Calculated properties

the reaction SiCl3N(C(CH3)(NCH(CH3)2))(CH(CH3)2)* → SiCl2N(C(CH3)(NCH(CH3)2))(CH(CH3)2)* + Cl* on Si-terminated CoSi2(111) / rev-vdW-DF2 (remark: this method missed its lab check; a lower, chelated state may have been missed) / E_a from the adsorbed reactant 1.10 eV
β-phase Si3N4 (0001) surface with areal densities of 6.0 NH2/nm² and 6.0 NH/nm², band of the bend of NH bonded to two Si (mixed with the antisymmetric Si-N stretch of NH bonded to two Si; the higher in wavenumber of 2 such; one mode per cell) at the reacting site after the step N-H* + MoCl5 → N-MoCl4* + HCl, 1.5 nm² cell / DFT-PBEsol (remark: such values missed their lab check in r2SCAN+rVV10; the product may have lower forms) / harm. freq. 1129 1/cm
acidic Si–N hydrolysis (cluster: Si(NH2)3-N(CH3)SiH3, model for: SiCN, etchant: aq. H3O⁺), 3 further explicit waters, etchant at 1 mol/L, associative path / PBE0-D3(BJ)/SMD//B3LYP-D4 (remark: this method missed its lab check; in ωB97M-V/SMD it lies below a neighboring minimum, so is no barrier from that side) / ΔG (separated reactants → TS5, H transfer, T = 25 °C) -63.9 kJ/mol
gaseous Hf(SH)3⁻, singlet, rearranged, anion of: tris(sulfanyl)hafnium / ωB97X-D3(BJ) / Hirshfeld charge q(Hf) 0.36 e
amorphous InGaZnO4 (a-InGaZnO4), O atom (bonded to 2 Ga and 2 Zn; 3.35 Å from the defect) at an O vacancy holding one H (charge -1; as H on metal; the missing O was bonded to 1 In and 3 Zn; nearest metals In at 1.4 Å, Zn at 2.2 Å, Zn at 2.4 Å, Zn at 3.0 Å and In at 3.2 Å) / LAK on r2SCAN geometries (remark: such values missed their lab check; a learned potential made the glass; metals trap two of the electrons, and in HSE06 such forms are almost never as stable as charge +1; includes a lasting rearrangement of the glass; the sign means little, as η is near 1) / ¹⁷O quadrupolar coupling constant C_Q -4.10 MHz
dissociative attachment process e + RuI2(CO) → I⁻ + RuI(CO) in the gas phase / B2GP-PLYP-D3(BJ)//ωB97X-D3(BJ) (remark: not checked against measurements; a ground state's spin is unsure) / 0 K thermochemical limit for the reaction -0.39 eV
an adatom of K on free-standing monolayer phosphorene / r2SCAN+rVV10 (remark: depends on the cell's size; a carrier spreads over the cell; not checked against measurements) / binding energy of the free neutral atom to the sheet (positive if bound) 2.01 eV
p(2×2) asymmetric-dimer reconstruction of clean Si(100), O atom (bonded to S, and to Si of the surface) of intact adsorbed SOCl2, coverage 0.85 per nm² / r2SCAN on r2SCAN+rVV10 geometries (remark: at best metastable, as a reacted form is lower; a bond of the surface opens) / Bader charge on O in the ground state -1.35 e
SiHCl(ads) on W(110) / r2SCAN+rVV10//rev-vdW-DF2 (remark: the same calculation in rev-vdW-DF2 missed its lab check; some starts fell apart, so it may be short-lived) / formation energy (gas-phase references: SiH4, HCl, H2) -3.15 eV
amorphous In-Zn mixed oxide with a molar In-to-Zn ratio of 1:1, Zn atom (neighbours O at 1.91, 1.93 and 2.04 Å; H at 1.70 Å; nearest metal Zn at 2.97 Å; 1.7 Å from the defect) at an O vacancy holding two H (charge +2; as one H on metal and a hydroxyl; the missing O was bonded to 3 In and 1 Zn; nearest metals Zn at 1.9 Å, In at 2.2 Å, In at 2.2 Å, In at 2.7 Å and Zn at 3.3 Å) / LAK ΔSCF on r2SCAN geometries (remark: not checked against measurements; a learned potential made the glass; the structure isn't a minimum in HSE06; without the cell's charged background, about 0.2 eV higher per unit of positive charge) / ΔBE(Zn 2p) relative to the Zn mean in the defect-free film 0.42 eV
reaction Ru(C2H5)Cp(CO)2* + O* → Ru(C2H5)(CO)2* + cyclo[CH(O)CHCHCHCH]* on Ru(0001) / rev-vdW-DF2 (remark: this method missed its lab check; only an estimate, as no saddle converged) / energy barrier measured from the isolated adsorbed reactants 1.82 eV
Cu(100) with a terrace F density of 1.0 per nm², etch step *Cu + *F → CuF(g) (the Cu is an adatom, and takes F from the terrace), 1.01 nm² cell / RPBE//r2SCAN+rVV10 (remark: not checked against measurements; a higher saddle may lie on the way) / activation barrier 0.21 eV / reverse barrier height referenced to the adsorbed products 0.19 eV / overall barrier including desorption (largest rise from any state to a later one) 2.03 eV
SiBr2I adsorbed on Si/Ti-terminated C54-TiSi2(131) (axes a < b < c) / optB88-vdW//rev-vdW-DF2 (remark: the same calculation in rev-vdW-DF2 missed its lab check; some starts fell apart, so it may be short-lived) / reaction energy of formation from gaseous HBr, SiH4, HI and H2 -4.92 eV
non-crystalline HfO2 carrying 6.7 OH per nm² of surface, N atom (bonded to 2 C, and to Hf of the surface) of intact adsorbed imidazole, coverage 0.84 per nm² / HSE06 ΔSCF on r2SCAN+rVV10 geometries (remark: its lab check passed, but had no case like this; one small patch, and a learned potential made the glass) / N 1s binding energy (referenced to the vacuum level of the adsorbate-free surface, calibrated to one measured line) 404.10 eV
p(2×2) asymmetric-dimer reconstruction of clean Ge(100), surface Ge atom (bonded to 3 Ge, and to N of the adsorbate; 0.4 Å below the adsorbate-free surface's top heavy atom) beside the adsorbed product of the step SiMe3(NMe2) → SiMe3* + NMe2*, coverage 0.78 per nm² / r2SCAN+rVV10 (remark: the product may have lower forms) / shortest Ge–Ge bond length 2.46 Å / longest Ge–Ge bond length 2.51 Å / r(Ge_surf–N_ads) 1.87 Å
the aqueous reaction HF + GeHF2(SiH3) → GeF3(SiH3) + H2, undissociated molecules at 1 mol/L in pure water, no explicit solvent / LC-ωPBE-D3(BJ)/SMD//B3LYP-D4 (remark: checked against only a few measurements; the continuum hydrates HF too weakly) / Gibbs free energy of reaction at 25 °C -36.8 kJ/mol
polar o-ZrO2 with 3.12% of the cations replaced by Mg and 1.56% of the O sites left vacant as compensation, (111) film at +3% biaxial strain, one quasi-random Zr31MgO63 cell, single domain, axis 1 the long one and 3 along the polarization as counted from fluorite / DFT (LDA) (remark: not checked against measurements; the polar phase is strongly distorted) / e33 piezoelectric coefficient -0.96 C/m2 / e31 piezoelectric coefficient -0.35 C/m2 / e32 piezoelectric coefficient -1.77 C/m2 / e15 piezoelectric coefficient -0.03 C/m2 / e24 piezoelectric coefficient 1.15 C/m2
m-ZrO2(-111) hydroxylated with 4.5 bridging OH nm⁻², reaction O-H* + HfCp(OMe)3 → O-Hf(OMe)3* + CpH (HfCp(OMe)3 = (cyclopentadienyl)trimethoxohafnium), 1.33 nm² cell / ωB97M-V//r2SCAN+rVV10 (remark: not checked against measurements) / E(adsorbed products) − E(separated reactants) -3.40 eV / net reaction energy with reactants and products at infinite separation -2.67 eV / energy cost of desorbing the volatile by-product 0.73 eV
dissociation of adsorbed CH2C into CHC* and H* on Al-terminated θ-CuAl2(001) / optB88-vdW//rev-vdW-DF2 (remark: the same calculation in rev-vdW-DF2 missed its lab check) / E_a from the adsorbed reactant 1.36 eV
In2O3 (Ia-3) with Nb on 3.12% of the In sites (9.5×10²⁰ cm⁻³), periodic array of neutral dopants, site beside 6 O, at the undoped r2SCAN lattice, site symmetry 2, no spin-orbit coupling / LAK on r2SCAN geometries (remark: the same calculation in HSE06 missed its lab check; another form is close in energy, and other methods may prefer it) / theoretical band-gap change ΔE_g for jellium electron doping of the pure host to the same carrier concentration -0.015 eV / blue shift of the absorption edge of the undoped host at the same electron concentration in jellium 1.671 eV / optical effective mass of the undoped host with the same number of electrons added in a jellium background 0.462 m_0 / unscreened plasma energy ħω_p of the undoped host at the same electron density in jellium 2.39 eV
SiI2* on Si-terminated IrSi(011) (setting with b < a < c) / rev-vdW-DF2 / minimum adsorbate–surface Si–Ir distance 2.33 Å / minimum adsorbate–surface I–Si distance 2.75 Å / longest I-Si bond length in the adsorbate 2.68 Å
adsorbed H2O2 on CH3-terminated amorphous SiO2, with 4.1 CH3 per nm² bonded to surface Si, coverage 0.69 per nm², intact / RPBE-D3//r2SCAN+rVV10 (remark: not checked against measurements; one small patch, and a learned potential made the glass; at best metastable, as a reacted form is lower in r2SCAN+rVV10) / E_ad (negative values indicate attraction to the surface) -0.38 eV
gaseous trifluoroiodomethane (CF3I), F atom (bonded to C; one of 3 alike), isolated molecule / PBEsol ΔSCF on r2SCAN+rVV10 geometries / F 1s core-electron binding energy (CEBE) relative to vacuum after calibration to a single measured line 694.54 eV / chemical shift ΔE_b of the fluorine 1s binding energy relative to fluorine bonded to hydrogen in HF vapour 0.23 eV
unsupported 8-cation-layer Hf0.5Zr0.5O2 (110) slab cleaved from the monoclinic P21/c phase, Hf and Zr in alternate planes, with 5 H2O taken up on each face per 38 Å² cell / r2SCAN+rVV10 (remark: not checked against measurements; some molecules are loosely bound and turn easily; sensitive to the arrangement of H) / mean nearest-neighbor cation–anion distance in cation layer 1 from the face with higher E_vac 2.127 Å / mean nearest-neighbor cation–anion distance in cation layer 2 from the face with higher E_vac 2.131 Å / mean nearest-neighbor cation–anion distance in cation layer 3 from the face with higher E_vac 2.135 Å / mean nearest-neighbor cation–anion distance in cation layer 4 from the face with higher E_vac 2.135 Å / mean nearest-neighbor cation–anion distance in cation layer 5 from the face with higher E_vac 2.136 Å / mean nearest-neighbor cation–anion distance in cation layer 6 from the face with higher E_vac 2.135 Å
gas-phase reaction ZnCl(OPh) → ZnCl + OPh / PBE0-D3(BJ) / Zn-O bond length to the leaving ligand in the reactant 1.768 Å / total Wiberg-Mayer bond index to the leaving ligand 0.42 / relaxed bond force constant k_relaxed for the bond that dissociates 337 N/m / Bader fragment charge of the leaving ligand before dissociation -0.64 e / electronic dissociation energy to unrelaxed fragments 305 kJ/mol
zinc-blende GeSi in F-43m, Pt on Si's site, ordered model, neutral, 1e20 defects/cm³ / r2SCAN + T-matrix and Boltzmann transport (remark: this method missed its lab check; may not be converged in the phonon mesh; rough, as its electronic state depends on the k-points; the real, disordered material conducts heat much less well; rough, as an atom is too loosely held to be harmonic) / lattice thermal conductivity (T = 300 K, boundary mean free path Λ_b = 20 nm) 6.71 W/mK / lattice thermal conductivity (T = 300 K, boundary mean free path Λ_b = 100 nm) 11.7 W/mK / lattice thermal conductivity (T = 300 K, boundary mean free path Λ_b = 1000 nm) 15.1 W/mK
acac loss from adsorbed SiI2OC(CH3)(CHC(CH3)(O)), giving acac* + SiI2*, on Ni/Si-terminated NiSi(111), acac: acetylacetonate / optB88-vdW//rev-vdW-DF2 (remark: the same calculation in rev-vdW-DF2 missed its lab check) / E_a from the adsorbed reactant 0.88 eV
VSi2 in P6_222, Si–vacancy pair on the V sublattice / DFT-PBEsol (remark: the same calculation in r2SCAN missed its lab check on diffusion in compounds; a lower path may exist) / in-plane migration energy E_m (⊥ c) 4.66 eV / Q⊥c (formation plus migration), stoichiometric crystal at 300 °C 9.70 eV / c-axis migration barrier 4.58 eV / activation enthalpy for diffusion parallel to c, ΔH_f + ΔH_m, at stoichiometry and 300 °C 9.61 eV
polar orthorhombic (Pca21) HfO2 with Ti on 6.25% of the cation sites, (001) film at -2% biaxial strain, one quasi-random Hf30Ti2O64 cell, uniform polarization reversal with the polar and spacer layers swapping roles / r2SCAN+rVV10 (remark: not checked against measurements) / barrier height for polarization switching 91.0 meV per formula unit / E_reversed − E_initial (dopants fixed in place) 0.0 meV per formula unit / ½ΔP on switching, c-axis component 61.5 μC cm⁻²
gas-phase fragmentation of the rearranged MnS2⁺ cation to MnS⁺ and atomic sulfur / ωB97M-V//ωB97X-D3(BJ) (remark: not checked against measurements; unsure, as CCSD(T) disagrees; spin-contaminated) / ΔE of dissociation at 0 K 2.97 eV
interstitial H in amorphous In-Ga-Zn oxide (In:Ga:Zn = 3:2:1), 174-atom sample no. 7 / r2SCAN + transition-state theory (remark: a learned potential made the glass; the activation energy is too high, to judge by measurements) / activation energy of diffusion for the defect in the +1 charge state, 100–400 °C 1.37 eV / log10 of the Arrhenius prefactor of the diffusivity in cm²/s for charge +1 between 100 and 400 °C -0.5
wurtzite AlN, nitrogen interstitial (N_{i}), charge +2, spin 1/2, about C1 symmetry, nucleus: N with 4 Al at 1.82 to 1.91 Å, 2.84 Å from the atom with the most spin / r2SCAN on HSE06 geometries (remark: in a test radical the isotropic part was over 25% off the all-electron value) / isotropic hyperfine parameter A_iso of ¹⁴N 6.46 MHz / ¹⁴N anisotropic hyperfine constant b (A∥ = a + 2b) 1.91 MHz